{"formula": "cubic BaSnO3", "sg": "Pm-3m", "case": "ion: H, by: interstitial, directions: 3", "xc": "r2SCAN (on a learned potential's structures, which DFT didn't relax again where its forces were small, with any size correction from that potential's own relaxations)", "3D migration barrier of interstitial H [eV]": 0.38}
{"formula": "rhombohedral Ba4Sc3TcO12", "sg": "R-3m, rhombohedral", "xc": "r2SCAN (on a learned potential's structures, which DFT didn't relax again where its forces were small, with any size correction from that potential's own relaxations)", "3D migration barrier of interstitial H [eV]": 1.24}
{"formula": "SrO2", "sg": "I4/mmm", "case": "ion: H, by: interstitial, directions: 3", "xc": "r2SCAN (on a learned potential's structures, which DFT didn't relax again where its forces were small, with any size correction from that potential's own relaxations)", "remark": "here with no correction for the supercell's size", "3D migration barrier of interstitial H [eV]": 0.85}
{"formula": "Ca2FeTaO6", "sg": "P21/c", "case": "ion: H, by: interstitial, directions: 3", "xc": "r2SCAN+U (on a learned potential's structures, which DFT didn't relax again where its forces were small, with any size correction from that potential's own relaxations)", "3D migration barrier of interstitial H [eV]": 0.45}
{"formula": "PrPaO4", "sg": "C2/m", "xc": "r2SCAN (on a learned potential's structures, which DFT didn't relax again where its forces were small, with any size correction from that potential's own relaxations)", "3D migration barrier of interstitial H [eV]": 0.41}
{"formula": "cubic strontium indium oxide", "sg": "Fd-3m, cubic", "xc": "r2SCAN (on a learned potential's structures, which DFT didn't relax again where its forces were small, with any size correction from that potential's own relaxations)", "remark": "here with no correction for the supercell's size", "3D migration barrier of interstitial H [eV]": 0.55}
{"formula": "rhombohedral Ba3ZnO4", "sg": "R-3c, rhombohedral", "xc": "r2SCAN (on a learned potential's structures, which DFT didn't relax again where its forces were small, with any size correction from that potential's own relaxations)", "3D migration barrier of interstitial H [eV]": 0.75}
{"formula": "MgZnO2", "sg": "P4/mmm", "case": "ion: H, by: interstitial, directions: 3", "xc": "r2SCAN (on a learned potential's structures, which DFT didn't relax again where its forces were small, with any size correction from that potential's own relaxations)", "3D migration barrier of interstitial H [eV]": 0.49}